First-principles data

crystal & space group & functional & V/N [Å³/atom] \\
\hline
monoclinic ordered In0.625Al0.375N & C2/m & GGA-PBEsol & 11 \\